Simulation summary

AgMg2InTe4 (space group I-42m) | HSE06 with independent particles | electronic dielectric constant ε∞ (HSE06, IPA) 6.25 | α_HSE06(248 nm) 76.68 per μm
Li8TaO6 (space group P-1, No. 2) | HSE06 with independent particles | electronic dielectric constant ε∞ (HSE06, IPA) 3.22 | α_HSE06(193 nm) 2.43 per μm
Mg2HgCdS4 (space group I-42m, No. 121) | HSE06 with independent particles | electronic dielectric constant ε∞ (HSE06, IPA) 4.71 | α_HSE06(193 nm) 58.86 per μm